Simulation summary

[r²SCAN] beta-W, dilute Sr impurity (remark: it replaces W): enthalpy of dissolution of the solute from its elemental form = 6.50 eV, volume change = 8.5 Å³ per solute atom, binding energy Eb of the most strongly bound adjacent solute–vacancy pair = 3.31 eV
[r²SCAN] L10 CoPt (space group P4/mmm), dilute Sr solute (remark: it replaces Co; with a chemical potential of -0.1 eV for the replaced atom): enthalpy of dissolution of the solute from its elemental form = 1.33 eV
[r²SCAN] Pd2Si (space group P-62m, no. 189), dilute Ga impurity (remark: it replaces Si; with a chemical potential of -1.28 eV for the replaced atom): enthalpy of dissolution of the solute from its elemental form = -1.31 eV
[r²SCAN] Sc2Te (space group Pnma, no. 62), dilute W impurity (remark: it replaces Te; with a chemical potential of -2.72 eV for the replaced atom): enthalpy of dissolution of the solute from its elemental form = 0.78 eV
[r²SCAN] C54 TiSi2 (space group Fddd, no. 70), dilute In impurity (remark: it replaces Si; with a chemical potential of 0.0 eV for the replaced atom): enthalpy of dissolution of the solute from its elemental form = 1.76 eV
[r²SCAN] B2 NiAl, dilute Si impurity (remark: it replaces Al; with a chemical potential of -1.14 eV for the replaced atom): enthalpy of dissolution of the solute from its elemental form = -0.76 eV
[r²SCAN] L12 Mn3Ge, dilute La impurity (remark: it replaces Mn; with a chemical potential of -0.05 eV for the replaced atom): enthalpy of dissolution of the solute from its elemental form = 2.09 eV
[r²SCAN] CaZnGe (space group P63/mmc, no. 194), dilute P impurity (remark: it replaces Ge; with a chemical potential of -1.14 eV for the replaced atom): enthalpy of dissolution of the solute from its elemental form = -1.62 eV
[r²SCAN] α-MoSi2 (space group I4/mmm), dilute Ba solute (remark: it replaces Si; with a chemical potential of -0.55 eV for the replaced atom): enthalpy of dissolution of the solute from its elemental form = 6.64 eV
[r²SCAN] HfNi4P2 (space group P42/mnm, no. 136), dilute Te impurity (remark: it replaces P; with a chemical potential of -1.81 eV for the replaced atom): enthalpy of dissolution of the solute from its elemental form = 1.12 eV
[r²SCAN] Fe5Si3 (space group P63/mcm), dilute Cu solute (remark: it replaces Fe; with a chemical potential of -0.16 eV for the replaced atom): enthalpy of dissolution of the solute from its elemental form = 0.14 eV
[r²SCAN] Cu2HgSnS4 (space group I-42m, no. 121), dilute Al impurity (remark: it replaces Sn; with a chemical potential of -0.51 eV for the replaced atom): enthalpy of dissolution of the solute from its elemental form = -2.32 eV
[r²SCAN] Ti3WN4 (space group Pm-3m), dilute Nb solute (remark: it replaces W; with a chemical potential of 0.0 eV for the replaced atom): enthalpy of dissolution of the solute from its elemental form = -2.44 eV
[r²SCAN] HfCoSi (space group Pnma, no. 62), dilute Cu impurity (remark: it replaces Co; with a chemical potential of -0.61 eV for the replaced atom): enthalpy of dissolution of the solute from its elemental form = 0.03 eV
[r2SCAN+rVV10] La3TiBi5 (space group P63/mcm), dilute Si solute (remark: it replaces Bi; with a chemical potential of -0.22 eV for the replaced atom): enthalpy of dissolution of the solute from its elemental form = 0.54 eV
[r2SCAN+rVV10] rhombohedral graphite (C), dilute N_C center: enthalpy of dissolution of the solute from its elemental form = 0.86 eV, enthalpy of solution at saturation = 0.86 eV, volume change = -1.8 Å³ per solute atom, binding energy Eb of the most strongly bound adjacent solute–vacancy pair = 3.04 eV